Simulation summary

1. BaMn2Sn2 (I4/mmm), +2.25% shear, axes [100] and [001]: DFT-HSE06 calculated bandgap energy 0.0 eV